{"compound": "skutterudite IrP3", "space_group": "Im-3", "system": "P vacancy", "method": "DFT-HSE06", "transition level above valence band (0/-1) [eV]": 0.00, "transition level below conduction band (0/-1) [eV]": 0.72, "transition level above valence band (-1/-2) [eV]": 0.35, "transition level below conduction band (-1/-2) [eV]": 0.38, "transition level above valence band (-2/-3) [eV]": 0.58, "transition level below conduction band (-2/-3) [eV]": 0.14}
{"compound": "BiSiSe3", "space_group": "R-3", "system": "H_i defect", "method": "DFT-HSE06", "transition level above valence band (+1/-1) [eV]": 0.59, "transition level below conduction band (+1/-1) [eV]": 0.71}
{"compound": "CdAsP", "space_group": "I2_12_12_1", "system": "Si_P defect", "method": "DFT-HSE06", "remark": "further charges may be stable", "transition level above valence band (+1/-1) [eV]": 0.29, "transition level below conduction band (+1/-1) [eV]": 0.86}
{"compound": "a-AlN", "system": "Co_Al defect, mean value for the sites sampled", "method": "DFT-HSE06", "remark": "this method failed its lab check in oxides; a learned potential made the glass; often metastable", "transition level above valence band (-1/-2) [eV]": 3.59, "transition level below conduction band (-1/-2) [eV]": -0.07}
{"compound": "Cu2CdSnTeSe3", "space_group": "Cm", "system": "F_Se defect, site 2a: 0.88 0 0.77", "method": "DFT-HSE06", "remark": "further charges may be stable", "transition level above valence band (+1/-1) [eV]": 0.52, "transition level below conduction band (+1/-1) [eV]": 0.08}
{"compound": "KHfS2F", "space_group": "P2_1/m", "system": "Nb_Hf defect", "method": "r2SCAN with HSE06 band edges", "transition level above valence band (+1/0) [eV]": 1.65, "transition level below conduction band (+1/0) [eV]": 1.10}
{"compound": "SiAs4Se8", "space_group": "F-43m", "system": "Se_As defect", "method": "DD-RSH-CAM", "transition level above valence band (+1/0) [eV]": 0.63, "transition level below conduction band (+1/0) [eV]": 0.37, "transition level above valence band (0/-1) [eV]": 0.81, "transition level below conduction band (0/-1) [eV]": 0.19}
{"compound": "Ag2CdGeTe3Se", "space_group": "Cm", "system": "Cr_Ge defect", "method": "DFT-HSE06", "transition level above valence band (0/-1) [eV]": 0.33, "transition level below conduction band (0/-1) [eV]": 0.31}
{"compound": "FeOCl-type TiNBr", "system": "Nb_Ti defect", "method": "r2SCAN+rVV10 with HSE06 band edges", "remark": "further charges may be stable", "transition level above valence band (+1/0) [eV]": 1.59}
{"compound": "ordered MgTe0.25Se0.75", "space_group": "R3m", "system": "Te_i defect", "method": "r2SCAN+rVV10 with HSE06 band edges", "remark": "further charges may be stable", "transition level above valence band (0/-2) [eV]": 1.81, "transition level below conduction band (0/-2) [eV]": 0.64}
{"compound": "Sc2Mo3O12", "space_group": "Pbcn", "system": "C on O's site, site 8d at 0.17 0.36 0.2", "method": "r2SCAN with HSE06 band edges", "remark": "further charges may be stable", "transition level above valence band (+4/+3) [eV]": 1.51, "transition level below conduction band (+4/+3) [eV]": 3.63, "transition level above valence band (+3/+2) [eV]": 2.12, "transition level below conduction band (+3/+2) [eV]": 3.02}
{"compound": "alpha-GeTe", "system": "Al_Ge defect", "method": "DFT-HSE06", "transition level above valence band (+1/0) [eV]": 0.26, "transition level below conduction band (+1/0) [eV]": 0.47, "transition level above valence band (0/-1) [eV]": 0.37, "transition level below conduction band (0/-1) [eV]": 0.35}
{"compound": "Cu2CdGeTeSe3", "space_group": "Cm", "system": "Co_Cu defect", "method": "DFT-HSE06", "transition level above valence band (+1/0) [eV]": 0.66, "transition level below conduction band (+1/0) [eV]": 0.14}
{"compound": "Be2SnGeAs4", "space_group": "I-4", "system": "O on As's site", "method": "DFT-HSE06", "transition level above valence band (+1/0) [eV]": 0.16, "transition level below conduction band (+1/0) [eV]": 1.15, "transition level above valence band (0/-1) [eV]": 0.39, "transition level below conduction band (0/-1) [eV]": 0.92, "transition level above valence band (-1/-2) [eV]": 1.10, "transition level below conduction band (-1/-2) [eV]": 0.20}
{"compound": "Ti2Ni2AlBi", "space_group": "I-42d", "system": "V_Al defect", "method": "DFT-HSE06", "transition level above valence band (+3/+2) [eV]": 0.17, "transition level below conduction band (+3/+2) [eV]": 0.49, "transition level above valence band (+2/+1) [eV]": 0.25, "transition level below conduction band (+2/+1) [eV]": 0.41, "transition level above valence band (+1/0) [eV]": 0.31, "transition level below conduction band (+1/0) [eV]": 0.35}
{"compound": "rhombohedral perovskite LaAlO3", "system": "Ca_La-N_O associate", "method": "DFT-HSE06", "transition level above valence band (+4/+3) [eV]": 0.58, "transition level below conduction band (+4/+3) [eV]": 4.88, "transition level above valence band (+3/+2) [eV]": 1.40, "transition level below conduction band (+3/+2) [eV]": 4.06, "transition level above valence band (-1/-2) [eV]": 2.18, "transition level below conduction band (-1/-2) [eV]": 3.28}